Task: estimate the HSE result for near-interfacial V_O defect with one N atom added, a-Al<sub>2</sub>O<sub>3</sub> on a-InGa<sub>3</sub>Zn<sub>2</sub>O<sub>8</sub> (0.3 angstroms inside the InGa<sub>3</sub>Zn<sub>2</sub>O<sub>8</sub> (amorphous) from interface 1) (remark: one site in one model; this method missed its lab check).
Answer: Fermi contact coupling of 14N at the atom carrying the most spin, charge state +4 18.6 MHz

Task: estimate the HSE result for near-interfacial V_O defect with one N atom added, a-Al<sub>2</sub>O<sub>3</sub> on a-In<sub>3</sub>GaZn<sub>2</sub>O<sub>8</sub> (0.4 angstroms inside the In<sub>3</sub>GaZn<sub>2</sub>O<sub>8</sub> (amorphous) from interface 1) (remark: one site in one model; this method missed its lab check).
Answer: Fermi contact coupling of 14N at the atom carrying the most spin, charge state +1 18.4 MHz

Q: What does HSE give for an O vacancy with 2 N in place of 2 O beside it near the interface of amorphous HfO2 on amorphous InGaZn4O7 (0.6 Å into the amorphous InGaZn4O7 from interface 1) (remark: one site in one model; this method missed its lab check)?
A: The Fermi contact coupling of 14N at the atom carrying the most spin, charge state +1 is 29.8 MHz.

Q: What does HSE give for an O vacancy with 2 N in place of 2 O beside it near the interface of amorphous HfO2 on amorphous In2O3 (5.4 Å into the amorphous HfO2 from interface 1) (remark: one site in one model; this method missed its lab check)?
A: The Fermi contact coupling of 14N at the atom carrying the most spin, charge state +1 is 45.1 MHz.

Task: estimate the HSE result for an O vacancy with added N near the interface of amorphous Al2O3 on amorphous InGaZnO4 (0.4 Å into the amorphous Al2O3 from interface 2) (remark: one site in one model; this method missed its lab check).
Answer: Fermi contact coupling of 14N at the atom carrying the most spin, charge state +4 45.1 MHz

Task: estimate the HSE result for an O vacancy with 2 N in place of 2 O beside it near the interface of amorphous SiO2 on amorphous InGaZnO4 (model 2) (6.6 Å into the amorphous InGaZnO4 from interface 1) (remark: one site in one model; the defect moves or rebonds away from this site; this method missed its lab check).
Answer: Fermi contact coupling of 14N at the atom carrying the most spin, charge state +3 28.4 MHz